Computed values

1. ScBr$_2$I [C2/m, monoclinic], at 2 GPa: HSE06+D3(BJ) frequency of the lowest Γ-point optical mode (negative values denote imaginary frequencies) 54.62 cm^-1
2. Cd$_4$Se$_3$O [Cm, monoclinic]: DFT-r2SCAN volume 25.1 Å3/atom
3. Al$_4$CO$_4$ [Cmc2$_1$, orthorhombic], +1.5% uniaxial strain along [001]: DFT-r2SCAN (remark: without LO-TO splitting) highest optical phonon frequency at Γ 915 cm^-1
4. AlLiS$_2$ [P$\bar{4}$m2, tetragonal]: PBEsol+D3(BJ) formation enthalpy -1.34 eV per atom
5. BiZnTi [I4/mmm, tetragonal], +5.4% shear strain between [110] and [001]: DFT-PBEsol D(E) averaged from about 0.2 eV below to about 0.2 eV above E$_F$ 0.652 states/eV per atom, energy difference ΔE with respect to the unstrained lattice 7.781 meV per atom, σ$_{shear}$ 2.329 GPa
6. rutile SnO2 [P42/mnm]: r2SCAN+D3(BJ)-ATM maximum zone-centre phonon frequency ω$_{max}$ of the modelled cell 770.1 cm^-1
7. Al$_4$RhMo$_3$ [Cmmm, orthorhombic]: DFT (LDA) volume 14.3 Å3/atom
8. Sc$_2$Te [P$\bar{3}$m1, trigonal]: DFT-r2SCAN D(E) averaged from about 0.2 eV below to about 0.2 eV above E$_F$ 1.490 states/eV per atom, mean magnitude of the group velocity on the Fermi surface 1.896 10⁵ m/s, direction-averaged Drude plasma frequency 2.542 eV, free-carrier plasma energy in the ab plane 2.522 eV, c-axis Drude plasma frequency 2.581 eV, directionally averaged resistivity–mean free path product 16.63 10⁻¹⁶ Ω m²
9. Al$_4$InSbAs$_4$ [R3m, rhombohedral]: MS2 hole effective mass m$_h$* harmonically averaged over directions 0.282 m_0
10. Be$_2$BaPAs [I4mm, tetragonal]: TM (remark: doubtful: the gap is so narrow that the bands may be crossed or inverted) theoretical minimum direct band gap 0.120 eV
11. RuLa$_2$Ca$_2$ [P4/mmm, tetragonal]: DFT-PBEsol ν$_{VRH}$ 0.301, polycrystalline longitudinal elastic wave velocity v$_l$ 3.708 km/s, v$_t$ (polycrystal) 1.980 km/s, Debye characteristic temperature from elastic data 203.2 K
12. K$_2$TeO$_3$ [P321, trigonal]: MACE-MPA-0 (machine-learned potential) Hill shear modulus 11.74 GPa, Hill Young's modulus E$_H$ 30.08 GPa, elastic stiffness coefficient c$_{11}$ 47.06 GPa, elastic stiffness coefficient c$_{12}$ 20.21 GPa, elastic stiffness coefficient c$_{13}$ 7.73 GPa, elastic stiffness coefficient c$_{33}$ 43.11 GPa